{"formula": "atomic F on the hydroxylated monoclinic HfO2(001) surface carrying 7.6 bridging OH groups per nm²", "case": "coverage of 0.95 nm⁻²", "xc": "rev-vdW-DF2//r2SCAN+rVV10", "remark": "not checked against measurements; a bond of the surface opens", "adsorption energy (negative if bound) [eV]": -2.87, "adsorption energy (against half a free F2 molecule) [eV]": -1.69}
{"formula": "unsupported (111) nanosheet comprising 2 cationic layers of orthorhombic Pca21-Hf0.5Zr0.5O2", "case": "polar axis along c, alternating Hf and Zr planes, 4 H2O adsorbed per 45 Å² surface cell on each side", "xc": "r2SCAN+rVV10", "remark": "not checked against measurements; some molecules are loosely bound and turn easily; sensitive to the arrangement of H", "vacuum level at the polarization's positive face minus that at its negative face [eV]": -0.31, "change in ionisation energy from the bare film (from the bulk band edge, mean of both faces) [eV]": -1.37}
{"formula": "electron-induced heterolytic cleavage GeFBr → GeF⁺ + Br⁻ in the gas phase", "xc": "ωB97M-V//ωB97X-D3(BJ)", "remark": "not checked against measurements", "thermochemical threshold energy at 0 K [eV]": 7.72}
{"formula": "Cd-doped GaN (P63mc, 2.08% of Ga sites substituted, 9.2×10²⁰ cm⁻³)", "case": "non-SOC calculation, ordered array of neutral impurities, host at its undoped r2SCAN lattice constants", "xc": "LAK on r2SCAN geometries", "remark": "not checked against measurements", "spectral weight kept by the unfolded band (at the Fermi surface) [%]": 63, "share of the band on Cd (at the Fermi surface) [%]": 6.4, "share of the band on the replaced atom before doping (at the Fermi surface) [%]": 0.5}